Computed values

Ba5As2O2 (Ima2, No. 46) by DFT-HSE06 => optical permittivity ε_opt 6.23, optical index n 2.50, linear birefringence 0.087, normal-incidence reflectance below the band gap 0.183, optical polarizability 43.3 Å³ per formula unit
SeO2 (P42/mbc) by DFT-HSE06 => optical permittivity ε_opt 3.73, optical index n 1.93, linear birefringence 0.213, normal-incidence reflectance below the band gap 0.101, optical polarizability 4.94 Å³ per formula unit; vs experiment: refractive index = 1.76 (at 589 nm), size of the birefringence = 0.03 (at 589 nm)
Pr2O2S (P-3m1, No. 164) by DFT-HSE06 => optical permittivity ε_opt 4.65, optical index n 2.16, linear birefringence 0.000, normal-incidence reflectance below the band gap 0.134, optical polarizability 12.6 Å³ per formula unit
La5Mo4O16 (lanthanum molybdenum oxide) (P1, No. 1) by DFT-HSE06 => optical permittivity ε_opt 5.46, optical index n 2.34, linear birefringence 0.151, normal-incidence reflectance below the band gap 0.161, optical polarizability 47.7 Å³ per formula unit
BaAgF4 (I4/mcm) by r2SCAN and HSE06 => optical permittivity ε_opt 2.51, ionic permittivity 4.82, optical index n 1.58, linear birefringence 0.066, normal-incidence reflectance below the band gap 0.051, optical polarizability 8.47 Å³ per formula unit
CaGa2O4 (Pna21) by DFT-r2SCAN => optical permittivity ε_opt 3.29, ionic permittivity 8.27, optical index n 1.81, linear birefringence 0.043, normal-incidence reflectance below the band gap 0.084, optical polarizability 9.42 Å³ per formula unit; vs experiment: CaGa2O4 (phase not stated): refractive index = 1.778 (at 589 nm, greatest principal value)
intermetallic ScNbNi2Sn2 (R3m, No. 160) by DFT-HSE06 => optical permittivity ε_opt 19.8, optical index n 4.45, linear birefringence 0.151, normal-incidence reflectance below the band gap 0.401, optical polarizability 22.5 Å³ per formula unit
Bi3TaO7 (bismuth tantalum oxide) (P-1, No. 2) by DFT-r2SCAN => optical permittivity ε_opt 5.77, ionic permittivity 83.4, optical index n 2.40, linear birefringence 0.045, normal-incidence reflectance below the band gap 0.170, optical polarizability 24.1 Å³ per formula unit
Ag2MgSiSe4 (I-42m, No. 121) by r2SCAN and r2SCAN+rVV10 => optical permittivity ε_opt 6.26, ionic permittivity 2.26, optical index n 2.50, linear birefringence 0.141, normal-incidence reflectance below the band gap 0.184, optical polarizability 30.2 Å³ per formula unit
Sc2Se2S (C2/m, No. 12) by DFT-HSE06 => optical permittivity ε_opt 7.29, optical index n 2.70, linear birefringence 0.108, normal-incidence reflectance below the band gap 0.211, optical polarizability 18.7 Å³ per formula unit
TiV2O6 (Cm) by DFT-HSE06 => optical permittivity ε_opt 5.50, optical index n 2.34, linear birefringence 0.340, normal-incidence reflectance below the band gap 0.162, optical polarizability 14.1 Å³ per formula unit
BaMo2(P2O7)2 (C2/c, No. 15) by r2SCAN+U and HSE06 => optical permittivity ε_opt 2.96, ionic permittivity 6.39, optical index n 1.72, linear birefringence 0.030, normal-incidence reflectance below the band gap 0.070, optical polarizability 26.3 Å³ per formula unit
FeNF2 (C2/m) by DFT-HSE06 => optical permittivity ε_opt 1.94, optical index n 1.39, linear birefringence 0.107, normal-incidence reflectance below the band gap 0.027, optical polarizability 3.65 Å³ per formula unit
fluorapatite (Ca5(PO4)3F) by DFT-HSE06 => optical permittivity ε_opt 2.67, optical index n 1.64, linear birefringence 0.001, normal-incidence reflectance below the band gap 0.058, optical polarizability 22.3 Å³ per formula unit; vs experiment: electronic permittivity = 2.66 (apatite, in the basal plane), refractive index = 1.634 (fluorapatite, hexagonal, at 589 nm), size of the birefringence = 0.003 (fluorapatite, synthetic)
BaRuO4 (barium ruthenium oxide) (P21/c, No. 14) by r2SCAN and HSE06 => optical permittivity ε_opt 3.49, ionic permittivity 9.27, optical index n 1.87, linear birefringence 0.103, normal-incidence reflectance below the band gap 0.092, optical polarizability 11.2 Å³ per formula unit
CaSnO3 (Imma) by DFT-HSE06 => optical permittivity ε_opt 3.72, optical index n 1.93, linear birefringence 0.017, normal-incidence reflectance below the band gap 0.100, optical polarizability 7.10 Å³ per formula unit